DFT results

Within r2SCAN+rVV10 with HSE06 band edges, W on S's site in I-Cu2WS4 in I-42m (remark: further charges may be stable) is found to have a number of singly occupied orbitals in the +2 charge state of 2, a number of singly occupied orbitals in the 0 charge state of 2 and a number of singly occupied orbitals in the -1 charge state of 1.